DFT results

Calculations on Cu4AuSc5O10 (No. 194) with hybrid DFT (HSE06) yield a net magnetization of 0.0 μB/atom.
Calculations on LaNi3CuZn (No. 10) with DFT (r2SCAN) yield a net magnetization of 0.0 μB/atom.
Calculations on RaPdP (P21/c) with DFT (r2SCAN) yield a net magnetization of 0.0 μB/atom.
With DFT (r2SCAN), we obtain for InSn2TaO8 (No. 12) a net magnetization of 0.0 μB/atom.
With DFT (r2SCAN), we obtain for LuOsGa3 (No. 221) a net magnetization of 0.0 μB/atom.
Calculations on Ba2Ir (No. 164) with DFT (PBE) yield a net magnetization of 0.0 μB/atom.
With r²SCAN+rVV10, we obtain for CuBeSeI (No. 115) a net magnetization of 0.0 μB/atom.
Calculations on BaTh2Si6 (No. 191) with r²SCAN+rVV10 yield a net magnetization of 0.0 μB/atom.
With DFT (r2SCAN), we obtain for Ba2CuScO4 (No. 123) a net magnetization of 0.0 μB/atom.
With DFT (r2SCAN), we obtain for DyRu2CP (Cmcm) (remark: 4f moments left out) a net magnetization of 0.0 μB/atom.
With DFT (PBE), we obtain for Th2Hg (No. 140) a net magnetization of 0.0 μB/atom.
With r²SCAN+rVV10, we obtain for Lu2SiI2 (No. 166) a net magnetization of 0.0 μB/atom.